compound, symmetry, case, functional, result
cyclodecasulfur (S), C2/c, -, "diffusion Monte Carlo on cohesion (with LDA's fixed nodes, against r²SCAN+rVV10)", correction by diffusion Monte Carlo to the cohesive energy -0.24 eV per atom
RbSrCl3, R-3, (0001) surface, r²SCAN, surface energy 0.15 J/m²
Hf5ScN5(010) surface, C2/m, -, r²SCAN, work function 2.66 eV
Co2YH6, P6/mmm, -, r²SCAN, magnetic moment 0.00 μB per atom
Pd2SrGe2(105) surface, I4/mmm, -, r²SCAN, surface energy 0.92 J/m²
Ge2Te3, C2/m, -, r²SCAN+rVV10, bulk modulus 12 GPa
TlCs2F6, Fm-3m, -, r²SCAN, density 5.03 g/cm³; energy above competing phases 72 meV/atom; cohesive energy 3.17 eV/atom; states at Fermi level 0.83 per eV per atom
La2Rh2Au, Cmmm, -, r²SCAN, shear modulus 17 GPa; Young's modulus 47 GPa
BaSr2MgO4, Cmmm, -, the RPA on formation and cohesion (on r²SCAN's orbitals), formation energy by the RPA -2.78 eV per atom; cohesive energy by the RPA 4.79 eV per atom
Y2La2SrO7, P42/mnm, -, HSE, formation energy -3.40 eV per atom
Th3Nd2(0001) surface, R-3m, -, r²SCAN, surface energy 0.77 J/m²
ZnMg4O5, C2/m, -, HSE, calculated band gap 5.41 eV